Calculated properties

Compound, Functional, Calculated direct band gap [eV]
marcasite-type RuP2, HSE06@PBE, 1.700